Task: estimate the HSE06 hybrid DFT result for an Ir atom occupying a Ti lattice site in Pb₂ZrTiO₆ (lead zirconate titanate 50/50) [R3m, #160] (remark: spin-orbit coupling matters here, and is left out; less sure for a partly filled d or f shell; the host's gap is unsure).
Answer: charge-state transition level (2+/1+) referenced to the VBM 0.91 eV, charge-state transition level (2+/1+) under the CBM 3.01 eV, charge-state transition level (1+/0) referenced to the VBM 1.30 eV, charge-state transition level (1+/0) under the CBM 2.62 eV, charge-state transition level (0/1-) referenced to the VBM 1.75 eV and charge-state transition level (0/1-) under the CBM 2.17 eV

Q: What does harmonic transition-state theory on r2SCAN+rVV10//rev-vdW-DF2 give for the reaction MoH2Cp2* → MoH2(Cp)* + (Cp)* on Si-terminated tetragonal MoSi2(112) precovered with 3.0 (Cp) per nm² (1.65 nm² cell) (remark: the same calculation in rev-vdW-DF2 missed its lab check on clean surfaces' barriers; the saddle has no imaginary mode on a rigid slab; the search may have missed a lower arrangement of the layer; a lower path may have been missed; DFT didn't follow the whole path; may be too fast, as any rise to the separated fragments isn't counted)?
A: The log10 k_f(200 °C) in s⁻¹ is -6.6, the log10 k_f(300 °C) in s⁻¹ is -3.0, the log10 k_f(400 °C) in s⁻¹ is -0.4 and the log10 of the unblocked reaction probability per gas-surface encounter at 300 °C (no blocking by the layer) is -12.1.

Q: What does r2SCAN meta-GGA give for an O atom (bonded to 1 In and 2 Zn; to 1 In and 3 Zn without the defect; 3.54 Å from the defect) at an O vacancy holding one H (charge +1; as H on metal; the missing O was bonded to 2 In and 1 Zn; nearest metals Zn at 1.8 Å, In at 2.1 Å, In at 2.6 Å, In at 3.7 Å and Zn at 3.8 Å) in amorphous ternary oxide containing indium and zinc in a mole ratio of 2 to 1 (remark: not checked against measurements; a learned potential made the glass; includes a lasting rearrangement of the glass; without the cell's charged background, about 0.2 eV higher per unit of positive charge; with the core hole its sign may differ)?
A: The initial-state O 1s core-level shift (CLS) from the mean O binding energy in the defect-free film is -0.13 eV and the O 1s binding energy shift without final-state effects, relative to the same atom in the absence of the defect is -0.08 eV.

Task: estimate the HSE06 on r2SCAN geometries result for a Ga atom (bonded to 4 O; 3.78 Å from the defect) at interstitial H (charge -1; as H on metal; nearest metals Ga at 1.7 Å, Ga at 1.8 Å, Zn at 2.7 Å, Zn at 3.0 Å and Ga at 3.1 Å) in amorphous ternary oxide containing gallium and zinc in a mole ratio of 2 to 1 (remark: such values missed their lab check; a learned potential made the glass; usually not the lowest form at this charge).
Answer: ⁷¹Ga QCC (C_Q) -16.9 MHz